First-principles data

Task: estimate the MACE-MPA-0 (machine-learned potential) result for In2SbSe [#123] (remark: without LO-TO splitting).
Answer: highest zone-center phonon frequency 117 cm-1

Q: What does PET-OMAD-S (machine-learned potential) give for CdSn4Te5 [#79] (remark: without LO-TO splitting)?
A: The highest zone-center phonon frequency is 111 cm-1.

Q: What does GGA-PBEsol give for Au3Ag2In3 [#193] (remark: without LO-TO splitting)?
A: The highest zone-center phonon frequency is 180 cm-1.

Task: estimate the GGA-PBEsol result for TaNbNi [#70] (remark: without LO-TO splitting).
Answer: highest zone-center phonon frequency 322 cm-1

Q: What does PET-OMat-S (machine-learned potential) give for TaNi2Al5 [#139] (remark: without LO-TO splitting)?
A: The highest zone-center phonon frequency is 363 cm-1.

Task: estimate the GGA-PBEsol result for Ti3TaSn2 [#164] (remark: without LO-TO splitting).
Answer: highest zone-center phonon frequency 275 cm-1

Q: What does SevenNet-l3i5 (machine-learned potential) give for Y5PtS4 [#139] (remark: without LO-TO splitting)?
A: The highest zone-center phonon frequency is 292 cm-1.

Q: What does PET-OMAD-S (machine-learned potential) give for Ir6Al2B [#225] (remark: without LO-TO splitting)?
A: The highest zone-center phonon frequency is 753 cm-1.